Simulation summary

[r2SCAN meta-GGA] Tb5Ni2Te2 in Cmcm, no. 63, spin-paired calculation: ρ = 8.61 g/cc, DOS at the Fermi level = 0.881 per eV per atom
[r2SCAN meta-GGA] Ca2AlNbO6 in R-3, no. 148: ρ = 4.43 g/cc, formation energy with respect to competing phases = 10 meV/atom, cohesive energy = 6.39 eV per atom
[r2SCAN meta-GGA] Li2MgCl4 in Fd-3m, no. 227: ρ = 2.09 g/cc, formation energy with respect to competing phases = 38 meV/atom, cohesive energy = 3.51 eV per atom
[r2SCAN+rVV10] AuBO3 in C2/c, no. 15: ρ = 7.35 g/cc, formation energy with respect to competing phases = 83 meV/atom, cohesive energy = 5.03 eV per atom
[DFT (PBE)] LaThIr2 in Pmmn: ρ = 13.14 g/cc, formation energy with respect to competing phases = -8 meV/atom, cohesive energy = 7.15 eV per atom, DOS at the Fermi level = 0.49 per eV per atom
[DFT (PBEsol)] Mg2MnNi2 in I4/mmm: ρ = 5.08 g/cc, DOS at the Fermi level = 0.57 per eV per atom
[r2SCAN+rVV10] Ba3NiRh in P-6m2, no. 187: ρ = 4.96 g/cc, cohesive energy = 3.59 eV per atom, DOS at the Fermi level = 0.32 per eV per atom
[r2SCAN meta-GGA] AcCuSe2 in P21/c: ρ = 7.41 g/cc, formation energy with respect to competing phases = 16 meV/atom, cohesive energy = 4.66 eV per atom
[r2SCAN meta-GGA] BaHo2BeO5 in P4/mbm, no. 127: ρ = 8.29 g/cc, formation energy with respect to competing phases = 183 meV/atom
[r2SCAN+rVV10] PbZr3Si4O16 in C222: ρ = 5.32 g/cc, formation energy with respect to competing phases = 24 meV/atom, cohesive energy = 6.67 eV per atom
[DFT (PBE)] ZrZn2Al in Fm-3m, no. 225: ρ = 6.13 g/cc, formation energy with respect to competing phases = 291 meV/atom, cohesive energy = 3.07 eV per atom, DOS at the Fermi level = 0.69 per eV per atom
[r2SCAN+U] double perovskite Ba2NiMoO6 in Fm-3m: ρ = 6.64 g/cc, formation energy with respect to competing phases = -23 meV/atom
[r2SCAN meta-GGA] Sc3CO2 in I4/mmm, no. 139: ρ = 4.27 g/cc, formation energy with respect to competing phases = 22 meV/atom, cohesive energy = 6.72 eV per atom, DOS at the Fermi level = 0.27 per eV per atom
[rev-vdW-DF2] ordered Ta2Se0.5S0.5 in P4mm, no. 99: ρ = 12.91 g/cc, formation energy with respect to competing phases = 24 meV/atom, DOS at the Fermi level = 0.60 per eV per atom
[r2SCAN meta-GGA] CsZnF3 in P63/mmc, no. 194: ρ = 4.72 g/cc, formation energy with respect to competing phases = 10 meV/atom, cohesive energy = 3.73 eV per atom
[r2SCAN meta-GGA] K2ZrTeO6 in Fm-3m, no. 225: ρ = 5.04 g/cc, formation energy with respect to competing phases = -60 meV/atom, cohesive energy = 4.94 eV per atom
[r2SCAN+rVV10] LiAgF6 in P-31c, no. 163: ρ = 3.79 g/cc, cohesive energy = 2.71 eV per atom
[r2SCAN meta-GGA] Gd3Ni2 in C2/m, no. 12: ρ = 8.49 g/cc, formation energy with respect to competing phases = -3 meV/atom, cohesive energy = 4.53 eV per atom, DOS at the Fermi level = 0.84 per eV per atom
[r2SCAN meta-GGA] Pb8Zn3F22 in P-1, no. 2: ρ = 7.81 g/cc, formation energy with respect to competing phases = 3 meV/atom, cohesive energy = 3.97 eV per atom
[r2SCAN meta-GGA] NdTb2Ni2 in C2/m, no. 12: ρ = 8.28 g/cc, formation energy with respect to competing phases = 41 meV/atom, DOS at the Fermi level = 0.77 per eV per atom
[r2SCAN meta-GGA] BaMgSi in P4/nmm, no. 129: ρ = 3.71 g/cc, formation energy with respect to competing phases = -98 meV/atom, cohesive energy = 3.28 eV per atom, DOS at the Fermi level = 0.08 per eV per atom; vs experiment: density 3.76 g/cm³ (anti-PbFCl type, from cell volume, X-ray)
[r2SCAN meta-GGA] SmNi4Sn in F-43m, no. 216: ρ = 9.54 g/cc, formation energy with respect to competing phases = 75 meV/atom, DOS at the Fermi level = 0.88 per eV per atom
[DFT (PBE)] LaAl2Ge2 in I4/mmm, no. 139: ρ = 5.39 g/cc, cohesive energy = 4.12 eV per atom, DOS at the Fermi level = 0.46 per eV per atom
[r2SCAN meta-GGA] rutile TiO2: ρ = 4.25 g/cc, formation energy with respect to competing phases = 14 meV/atom, cohesive energy = 6.77 eV per atom; vs experiment: density 4260 kg/m³, or 4.26 g/cm³ (rutile, 298 K), cohesive energy 458 kcal/mol (rutile)
[r2SCAN meta-GGA] Li3Cu5Ge4O12 in P2/m, no. 10: ρ = 5.47 g/cc, cohesive energy = 4.59 eV per atom
[r2SCAN meta-GGA] Ca2YAcNi8 in R3m, no. 160: ρ = 7.67 g/cc, cohesive energy = 4.27 eV per atom, DOS at the Fermi level = 0.913 per eV per atom
[r2SCAN meta-GGA] ZrCu4Al8 in I4/mmm: ρ = 4.96 g/cc, formation energy with respect to competing phases = 26 meV/atom, cohesive energy = 4.14 eV per atom, DOS at the Fermi level = 0.27 per eV per atom
[r2SCAN meta-GGA] Si53Se in F-43m, no. 216: ρ = 2.38 g/cc, formation energy with respect to competing phases = 41 meV/atom, cohesive energy = 4.60 eV per atom, DOS at the Fermi level = 0.11 per eV per atom
[r2SCAN meta-GGA] La2PO2 in Cmce, no. 64: ρ = 5.10 g/cc, cohesive energy = 6.31 eV per atom
[r2SCAN meta-GGA] BaHF in P42/mmc: ρ = 4.31 g/cc, formation energy with respect to competing phases = 22 meV/atom, cohesive energy = 4.14 eV per atom
[r2SCAN meta-GGA] Heusler Co2FeGe in Fm-3m, no. 225: ρ = 8.82 g/cc, formation energy with respect to competing phases = -23 meV/atom, cohesive energy = 4.70 eV per atom, DOS at the Fermi level = 0.15 per eV per atom
[r2SCAN meta-GGA] Na3IrF6 in P21/c, no. 14: ρ = 4.92 g/cc, formation energy with respect to competing phases = 4 meV/atom, cohesive energy = 4.03 eV per atom